DFT results

Within r2SCAN, an ordered alloy with Mg on 1 of 16 Cu sites in Cu (Fm-3m) (neutral Cu15Mg cell of symmetry Im-3m, in tension along [110], other stresses relaxed) (remark: not checked against measurements; earlier instabilities weren't tested) is found to have an ideal tensile strength σ_ideal at the first Cauchy stress maximum of 4.56 GPa, an engineering tensile strain at peak stress of 7.5 % and a relative change in theoretical tensile strength σ_th vs. the pure host of -16.1 %.